Simulation summary

hydroxylated bixbyite Y2O3(111) (3.1 bridging OH/nm²) after adsorption of 3.1 HF/nm², 1.94 nm² slab cell by r2SCAN+rVV10 (remark: a rebuilt layer, which a real surface needn't reach) => ⟨q_Bader⟩, added H, CN_O = 1 0.57 e, mean H-O bond length for added H bonded to 1 O 0.964 Å
monoclinic (P21/c) HfO2 with N on 1.56% of the anion sites and F on 1.56% of the anion sites, no external stress, supercell composition Hf32O62NF by PBEsol (remark: not checked against measurements) => shortest cell edge in the pseudocubic setting 5.106 Å, intermediate-length cell edge in the pseudocubic setting 5.174 Å, longest pseudocubic axis 5.278 Å